Calculated properties

Crystal	System	Method	B–N distance (bond formed in the reaction) [Å]	Boron-nitrogen bond order from Mayer analysis for the bond that the reaction forms
product complex of the gas-phase ligand exchange Sn(N(CH3)2)4 + BH3 → SnH(N(CH3)2)3 + BH2N(CH3)2	singlet	ωB97X-D3(BJ)	1.57	0.82